Computed values

When cubic perovskite KZnF₃ is calculated with HSE, the calculated band gap is 6.36 eV.
We ran HSE on Na₄MgHgF₈ in P-1, no. 2 and found that its calculated band gap is 5.15 eV.
We ran r²SCAN on TcAlGe in C2/c, no. 15 and found that its calculated band gap is 0.81 eV.
When NaYPo₂ in I4₁/amd, no. 141 is calculated with HSE, the calculated band gap is 1.44 eV.
We ran HSE06+D3 on Sc₂O₂ICl in Pmmn, no. 59 and found that its calculated band gap is 3.16 eV.
We ran HSE on BaHF in P4₂/mmc, no. 131 and found that its calculated band gap is 4.09 eV.
When CsSbF₆ in R-3, no. 148 is calculated with HSE, the calculated band gap is 7.85 eV.
When TlBiO₂ in P2/c, no. 13 is calculated with DD-r2SCANH with spin-orbit coupling, the calculated band gap is 2.49 eV.
We ran HSE on ThO2 in Fm-3m and found that its calculated band gap is 6.13 eV. In the lab, it shows a band gap of 5.5 eV (approximate).
We ran HSE on TlCdAsS₃ in Pmn2₁, no. 31 and found that its calculated band gap is 2.34 eV.
When Pb₂ZnTeO₆ in Fm-3m, no. 225 is calculated with DD-RSH-CAM with spin-orbit coupling, the calculated band gap is 3.61 eV.
When CsSrH₃ in Pm-3m, no. 221 is calculated with HSE, the calculated band gap is 3.85 eV.